Computed values

## NiIrCo$_{3}$ (No. 8)
r2SCAN results
avg. distance from Ir to its 12 NNs: 2.555 Å
avg. distance from Co to its 12 NNs: 2.540 Å

## Sn$_{2}$RhIr$_{3}$Ti$_{2}$ (No. 21)
r2SCAN results
avg. distance from Ir to its 12 NNs: 2.815 Å